Calculated properties

Task: estimate the RPBE at r²SCAN's lattice result for the N$_\text{O}$–Ti$_\text{Hf}$ complex in HfZrO$_{4}$ (hafnium zirconium oxide) (Pc, No. 7) (polar o-phase, alternating Hf/Zr (001) layers, q = +1, 3-coordinate O site, defect point group C1).
Answer: N-O bond distance at the defect site 1.514 Å